{"formula": "fluorite-type CoSi2 (110) surface", "case": "film 7.5 angstroms in thickness", "xc": "DFT (LDA)", "remark": "doubtful: it includes the strain energy of another functional's geometry", "surface energy [J/m2]": 2.11}
{"formula": "InPt2As (100) surface", "sg": "No. 31", "case": "film 3.7 angstroms in thickness", "xc": "r2SCAN+rVV10", "remark": "doubtful: it includes the strain energy of another functional's geometry", "surface energy [J/m2]": 1.00}
{"formula": "Heusler SnCo2Ti (110) surface", "sg": "No. 225", "case": "film 6.5 angstroms in thickness", "xc": "DFT (LDA)", "remark": "doubtful: it includes the strain energy of another functional's geometry", "surface energy [J/m2]": 2.00}
{"formula": "CoIrGeSi (001) surface", "sg": "No. 4", "case": "film 9.4 angstroms in thickness", "xc": "DFT (PBEsol)", "surface energy [J/m2]": 2.23}
{"formula": "HfZr2CN2", "sg": "Immm", "case": "(010) surface, 9.2 Å film", "xc": "WC", "remark": "doubtful: it includes the strain energy of another functional's geometry", "surface energy [J/m2]": 1.78}
{"formula": "Al2Ga2GeO8 (001) surface", "sg": "No. 12", "case": "film 15.2 angstroms in thickness", "xc": "DFT (PBE)", "remark": "doubtful: it includes the strain energy of another functional's geometry", "surface energy [J/m2]": 1.51}
{"formula": "ScVSi4", "sg": "F222", "case": "(110) surface, 4.2 Å film", "xc": "vdW-DF-C09", "remark": "doubtful: it includes the strain energy of another functional's geometry", "surface energy [J/m2]": 1.79}
{"formula": "ordered Sn0.5Ge0.5Se0.5Te0.5 (010) surface", "sg": "No. 160", "case": "film 4.2 angstroms in thickness", "xc": "MACE-MPA-0 (machine-learned potential)", "surface energy [J/m2]": 0.16}
{"formula": "L10 NiZn", "sg": "P4/mmm", "case": "(110) surface, 7.7 Å film", "xc": "DFT (PBE)", "surface energy [J/m2]": 1.62}
{"formula": "Heusler AlMn2V (110) surface", "sg": "No. 225", "case": "film 6.2 angstroms in thickness", "xc": "DFT (PBE)", "remark": "doubtful", "surface energy [J/m2]": 2.38}
{"formula": "Zn3SSe2 (11-20) surface", "sg": "No. 156", "case": "film 8.0 angstroms in thickness", "xc": "DFT (PBE)", "surface energy [J/m2]": 0.31}
{"formula": "Li2AgCl3", "sg": "Immm", "case": "(010) surface, 13.1 Å film", "xc": "DFT (r2SCAN)", "remark": "doubtful: it includes the strain energy of another functional's geometry", "surface energy [J/m2]": 0.18}
{"formula": "Cr2Nb2CN (110) surface", "sg": "No. 99", "case": "film 6.4 angstroms in thickness", "xc": "DFT (PBE)", "remark": "doubtful: it includes the strain energy of another functional's geometry", "surface energy [J/m2]": 1.88}
{"formula": "Sn2Sb2Se5 (010) surface", "sg": "No. 8", "case": "film 8.9 angstroms in thickness", "xc": "PET-MAD-S 1.6 (machine-learned potential)", "surface energy [J/m2]": 0.25}
{"formula": "TiSi (010) surface", "sg": "No. 65", "case": "film 12.3 angstroms in thickness", "xc": "DFT (LDA)", "surface energy [J/m2]": 1.49}
{"formula": "cubic NbC (001) surface", "case": "film 17.7 angstroms in thickness", "xc": "MEAM (force field)", "surface energy [J/m2]": 2.46, "expt.": "NbC (Fm-3m): mean surface energy = 2.35 J/m²"}
{"formula": "Mn3Ir", "sg": "P63/mmc", "case": "(10-10) surface, 4.5 Å film", "xc": "DFT (PBE)", "remark": "doubtful", "surface energy [J/m2]": 2.81}
{"formula": "Pt2Mo (001) surface", "sg": "No. 71", "case": "film 16.5 angstroms in thickness", "xc": "r2SCAN+rVV10", "remark": "doubtful: it includes the strain energy of another functional's geometry", "surface energy [J/m2]": 2.86}
{"formula": "MnP-type IrSi", "sg": "Pnma", "case": "(001) surface, 9.4 Å film", "xc": "PET-OMat-S (machine-learned potential)", "surface energy [J/m2]": 1.94}
{"formula": "CsCl-type CsI (110) surface", "sg": "No. 221", "case": "film 12.7 angstroms in thickness", "xc": "RPBE+D3(BJ)", "remark": "doubtful: it includes the strain energy of another functional's geometry", "surface energy [J/m2]": 0.45}
{"formula": "PbGeO3 (001) surface", "sg": "No. 12", "case": "film 6.7 angstroms in thickness", "xc": "DFT (LDA)", "remark": "doubtful: it includes the strain energy of another functional's geometry", "surface energy [J/m2]": 0.45}
{"formula": "Ti3O2 (10-11) surface", "sg": "No. 167", "case": "film 6.3 angstroms in thickness", "xc": "DFT (PBEsol)", "surface energy [J/m2]": 1.99}
{"formula": "VTa4 (010) surface", "sg": "No. 69", "case": "film 4.6 angstroms in thickness", "xc": "MACE-MPA-0 (machine-learned potential)", "surface energy [J/m2]": 2.16}
{"formula": "Sn3PbO8 (010) surface", "sg": "No. 65", "case": "film 6.8 angstroms in thickness", "xc": "SevenNet-0 (machine-learned potential)", "surface energy [J/m2]": 0.68}
{"formula": "Al2NP", "sg": "P3m1", "case": "(11-20) surface, 8.7 Å film", "xc": "LAK", "remark": "doubtful: it includes the strain energy of another functional's geometry", "surface energy [J/m2]": 0.38}
{"formula": "MnCrTe2 (11-20) surface", "sg": "No. 160", "case": "film 8.9 angstroms in thickness", "xc": "DFT (PBEsol)", "remark": "doubtful: it includes the strain energy of another functional's geometry", "surface energy [J/m2]": 0.29}
{"formula": "BiInBa2 (110) surface", "sg": "No. 38", "case": "film 3.6 angstroms in thickness", "xc": "PET-OMAD-S (machine-learned potential)", "surface energy [J/m2]": 0.41}
{"formula": "NiPdSi2 (100) surface", "sg": "No. 31", "case": "film 8.5 angstroms in thickness", "xc": "DFT (PBEsol)", "remark": "doubtful: it includes the strain energy of another functional's geometry", "surface energy [J/m2]": 1.75}
{"formula": "9R-ZnS (11-20) surface", "case": "film 7.5 angstroms in thickness", "xc": "SevenNet-l3i5 (machine-learned potential)", "surface energy [J/m2]": 0.41}
{"formula": "Al3NP2 (11-20) surface", "sg": "No. 156", "case": "film 3.6 angstroms in thickness", "xc": "DFT (PBEsol)", "surface energy [J/m2]": 0.47}
{"formula": "rock salt CsCl (001) surface", "case": "film 13.8 angstroms in thickness", "xc": "PBEsol+D3(BJ)", "surface energy [J/m2]": 0.21}
{"formula": "SiO2 (010) surface", "sg": "No. 33", "case": "film 10.6 angstroms in thickness", "xc": "DFT (PBE)", "remark": "doubtful: it includes the strain energy of another functional's geometry", "surface energy [J/m2]": 1.92, "expt.": "SiO2 (amorphous): mean surface energy = 0.27 J/m² (surface enthalpy)"}